DFT results

TlK4CuO2S in P4/mmm, no. 123 | MS-B86bl | mean atomic volume 29 Å³/atom
PNO in P32 | MS1 | mean atomic volume 11 Å³/atom
Ba4MgCd in P4/mmm, no. 123 | r2SCAN meta-GGA | mean atomic volume 49 Å³/atom
KMg4SbBi2 in P4/mmm, no. 123, +0.8% uniaxial strain along [001] | TM | mean atomic volume 30 Å³/atom
MgBi2F12 in P-1, no. 2 | DFT-LDA | mean atomic volume 12 Å³/atom
W2PtPd3 in Pmm2, no. 25 | HSE12s | mean atomic volume 15 Å³/atom
Mn2AlIn in P4/mmm | MACE-MPA-0 (machine-learned potential) (remark: doubtful: it relaxed to a cell whose proportions differ from the given one's by over 8%) | mean atomic volume 15 Å³/atom
YSc3Pt4Sb4 in P-43m, no. 215 | DFT-LDA | mean atomic volume 21 Å³/atom
MgAgNiAl in F-43m, no. 216 | PET-OMat-S (machine-learned potential) | mean atomic volume 15 Å³/atom
Ir2CuAl in P4mm, no. 99 | TM | mean atomic volume 13 Å³/atom
Al2Ga3N3O3 in Pmm2 | r²SCAN+D3(BJ) | mean atomic volume 12 Å³/atom
Sc4InSnC2 in P-6m2, no. 187 | SevenNet-l3i5 (machine-learned potential) | mean atomic volume 19 Å³/atom
Cs2RbTlPd2S4 in Cm, no. 8 | r2SCAN meta-GGA | mean atomic volume 28 Å³/atom
BaZrWO6 in P312, no. 149 | r²SCAN+rVV10 | mean atomic volume 16 Å³/atom
CdIn2SiN4 in I-42m, at 10 GPa | MS0 | mean atomic volume 13 Å³/atom
MgGa2S3Se in P1, no. 1 | r²SCANh | mean atomic volume 23 Å³/atom
Cs2AuH5 in I4mm, no. 107 | PBEsol+D3 | mean atomic volume 21 Å³/atom
Mg2LaPd2 in I4/mmm, no. 139 | r2SCAN meta-GGA | mean atomic volume 21 Å³/atom
TaPtCoAl in P4mm, no. 99 | r2SCAN meta-GGA | mean atomic volume 14 Å³/atom
In3Se2S2 in C2/m, no. 12 | DFT-LDA | mean atomic volume 23 Å³/atom
In3BAsSb3 in Pm, no. 6 | MACE-MPA-0 (machine-learned potential) | mean atomic volume 30 Å³/atom
FePt2Zn in P4/mmm, no. 123 | SOGGA | mean atomic volume 14 Å³/atom
AuAgBi4 in P4/mmm, no. 123 | optPBE-vdW | mean atomic volume 30 Å³/atom
Cd2InPN4 in Pmn21 | MACE-MPA-0 (machine-learned potential) | mean atomic volume 14 Å³/atom